DFT results

SevenNet-l3i5 (machine-learned potential) run on rhombohedral Bi2Se3 (R-3m), Hf substituting for Bi, 1 in 14 (remark: doubtful: it includes the strain energy of another functional's geometry) finished: substitution energy = -2.19 eV
rVV10 run on Hf2SnSSe5 (Cm) finished: frequency of the lowest Γ-point optical mode (negative values denote imaginary frequencies) = 36.13 cm^-1